Calculated properties

clean Cu(111) surface after addition of 9.1 Cl/nm², recoil ejection of Cu from the surface, θ = 0° kick along the outward normal to Cu, 7.485 eV, anchored by 9 Cu-Cu and 3 Cu-Cl bonds, 1.60 Å below the highest atom, 0.66 nm² cell, 0 K, single trajectory; r2SCAN molecular dynamics; restoring force on the copper atom at t = 87.12 fs 1.97 eV/Å; restoring force on the copper atom at t = 105.53 fs 1.74 eV/Å; restoring force on the copper atom at t = 123.95 fs 1.45 eV/Å; restoring force on the copper atom at t = 150.29 fs 0.88 eV/Å; restoring force on the copper atom at t = 181.55 fs 0.37 eV/Å